DFT results

r2SCAN gives KSn$_{2}$ (No. 164) a density of 4.17 g/cm3, a cohesive energy (E$_{coh}$) of 2.68 eV/atom and a total DOS at the Fermi energy of 0.46 per eV per atom.
r2SCAN predicts that SrCd4 (I4/mmm) has a density of 6.67 g/cm3, a decomposition energy ΔE$_{d}$ (compound minus competing phases) of 15 meV/atom, a cohesive energy (E$_{coh}$) of 1.49 eV/atom and a total DOS at the Fermi energy of 0.55 per eV per atom.
PBE gives AsFeMn (No. 216) a density of 7.38 g/cm3, a decomposition energy ΔE$_{d}$ (compound minus competing phases) of 75 meV/atom, a cohesive energy (E$_{coh}$) of 4.03 eV/atom and a total DOS at the Fermi energy of 1.10 per eV per atom.
r2SCAN gives SnTi$_{2}$ (No. 194) a density of 6.52 g/cm3, a decomposition energy ΔE$_{d}$ (compound minus competing phases) of 14 meV/atom, a cohesive energy (E$_{coh}$) of 4.58 eV/atom and a total DOS at the Fermi energy of 0.26 per eV per atom.
r²SCAN+rVV10 predicts that ClF$_{3}$I$_{2}$Rb$_{2}$ (No. 6) has a density of 3.67 g/cm3, a decomposition energy ΔE$_{d}$ (compound minus competing phases) of 67 meV/atom and a cohesive energy (E$_{coh}$) of 2.88 eV/atom.
r2SCAN gives Cd$_{4}$KP$_{3}$ (No. 166) a density of 4.92 g/cm3, a decomposition energy ΔE$_{d}$ (compound minus competing phases) of -32 meV/atom and a cohesive energy (E$_{coh}$) of 2.22 eV/atom.
r2SCAN gives CuGa2O4 (P-1) a density of 5.95 g/cm3 and a cohesive energy (E$_{coh}$) of 4.52 eV/atom. Experiment gives CuGa2O4 (spinel, Fd-3m) a density of 6.17 g/cm³ (X-ray density).
r2SCAN predicts that Li7BeB (P-6m2) has a density of 0.71 g/cm3, a decomposition energy ΔE$_{d}$ (compound minus competing phases) of 166 meV/atom, a cohesive energy (E$_{coh}$) of 2.23 eV/atom and a total DOS at the Fermi energy of 0.33 per eV per atom.
r2SCAN gives vanadium antimonate (No. 5) a density of 5.24 g/cm3 and a cohesive energy (E$_{coh}$) of 5.14 eV/atom. Measurements on VSbO4 (P42/mnm) find a density of 5980 kg/m³.
r²SCAN+rVV10 gives TlInS2 (C2/c) a density of 5.90 g/cm3, a decomposition energy ΔE$_{d}$ (compound minus competing phases) of 35 meV/atom and a cohesive energy (E$_{coh}$) of 3.47 eV/atom.
r2SCAN predicts that trisodium niobate (No. 217) has a density of 3.55 g/cm3, a decomposition energy ΔE$_{d}$ (compound minus competing phases) of 170 meV/atom and a cohesive energy (E$_{coh}$) of 4.90 eV/atom. In the lab, Na3NbO4 (cubic) shows a density of 3.83 g/cm³.
r2SCAN gives As$_{3}$CaTh$_{2}$ (No. 71) a density of 7.42 g/cm3, a decomposition energy ΔE$_{d}$ (compound minus competing phases) of 3 meV/atom, a cohesive energy (E$_{coh}$) of 5.37 eV/atom and a total DOS at the Fermi energy of 0.35 per eV per atom.
PBEsol predicts that TbScNb2O8 (P2) has a density of 6.18 g/cm3.
r2SCAN gives BaH$_{4}$N$_{4}$Ra$_{3}$ (No. 107) a density of 6.45 g/cm3, a decomposition energy ΔE$_{d}$ (compound minus competing phases) of 2 meV/atom and a cohesive energy (E$_{coh}$) of 3.54 eV/atom.
r2SCAN gives BaIn$_{4}$P (No. 65) a density of 6.04 g/cm3, a decomposition energy ΔE$_{d}$ (compound minus competing phases) of 196 meV/atom, a cohesive energy (E$_{coh}$) of 2.85 eV/atom and a total DOS at the Fermi energy of 0.39 per eV per atom.
r²SCAN+rVV10 predicts that F$_{6}$Hg$_{2}$SbTl (No. 162) has a density of 6.99 g/cm3, a decomposition energy ΔE$_{d}$ (compound minus competing phases) of 111 meV/atom and a cohesive energy (E$_{coh}$) of 3.09 eV/atom.